Calculated properties

Compound	Symmetry	System	Theory	Remark	ω_max(Γ) [cm^-1]
Sn3PtS8	R-3m, #166	-	DFT-PBEsol	without LO-TO splitting	337
TiNbAu	P4/nmm	+2.4% uniaxial strain along [100]	DFT (r2SCAN)	without LO-TO splitting	243
L21 InAu2Hf	-	-	HISS	without LO-TO splitting	129
InRbC2O6	R-3, #148	-	DFT-PBEsol	without LO-TO splitting	1396